Compound & Symmetry & Method & Remark & Net magnetic moment [μB per atom] \\
\hline
Rb16CuHg7F32 & Pmmm & r2SCAN0 & the magnetic order is undecided & 0.02 \\
Cs2Ag2SnTe4 & C222 & r2SCAN+rVV10 & - & 0.00 \\
trigonal Na3InCl6 & P-31c & HSE06 & - & 0.00 \\
Cu24Ti4OsMo3Se32 & I-42m & r2SCAN & the magnetic order is undecided & 0.00 \\
BiSc6S4 & Cmcm & r2SCAN+rVV10 & - & 0.00 \\
YMo2Fe5Co5 & P-1 & r2SCAN & - & 1.53 \\
ZrMoN2 & P-6m2 & r2SCAN & - & 0.00 \\
La12Ni6Pb & Im-3 & r2SCAN & - & 0.00 \\
Zr2N & P-3m1 & r2SCAN & the magnetic order is undecided & 0.18 \\
Zn7Sn8BiAs16 & I-4 & HSEsol & - & 0.00 \\
HfNbB2 & Amm2 & r2SCAN+rVV10 & - & 0.00 \\
Cu3SbTe3 & R-3 & r2SCAN+rVV10 & - & 0.00 \\